First-principles data

Calculations on HfZrC2 (P-3m1) with SOGGA yield a V/N of 12.4 Å³/atom.
Calculations on Sr2Pd3CuBi4 (P-4m2) with HISS yield a V/N of 25.2 Å³/atom.
Calculations on IrGe4 (No. 152) (-4.5% equibiaxial strain in (0001)) with GGA-PBEsol yield a V/N of 16.3 Å³/atom.
Calculations on TaTi (No. 129) (-3% equibiaxial strain in (100)) with r²SCAN yield a V/N of 17.4 Å³/atom.